DFT results

r²SCAN predicts that Fe5V3B2 [P4/mbm] has a volume of 10.1 Å³ per atom.

r²SCAN gives La2CuSn2 [C2/m] a volume of 27.2 Å³ per atom.

r²SCAN+U+rVV10 predicts that VPb2CsI8 [P-1] has a volume of 41.3 Å³ per atom.

r²SCAN predicts that Mo2Ir3Zn [P4/mmm] has a volume of 14.4 Å³ per atom.

r²SCAN+rVV10 gives LiBiGe3Te5 [R3m] a volume of 27.8 Å³ per atom.

r²SCAN predicts that WMnP [P21/m] has a volume of 12.6 Å³ per atom.

r²SCAN predicts that Au5Li5Ge2 [R-3m] has a volume of 16.5 Å³ per atom.

r²SCAN gives Hf2Pt9Al [P4/mmm] a volume of 15.6 Å³ per atom.

r²SCAN+rVV10 gives C32H32CuN2O10 [P-1] a volume of 9.2 Å³ per atom.

r²SCAN+U predicts that MnZnK2F6 [Fm-3m] has a volume of 14.0 Å³ per atom.

r²SCAN gives Rh5VSc2B2 [P4/mbm] a volume of 13.2 Å³ per atom.

r²SCAN gives Cu3Al14S24 [Cm] a volume of 17.9 Å³ per atom.

r²SCAN predicts that χ-Fe5C2 has a volume of 9.4 Å³ per atom.

r²SCAN gives PdSc3 [Pnma] a volume of 21.8 Å³ per atom.

r²SCAN predicts that fluorcaphite (SrCa4P3O12F) has a volume of 12.7 Å³ per atom.

r²SCAN gives NiCo8Hf3 [R3m] a volume of 13.1 Å³ per atom.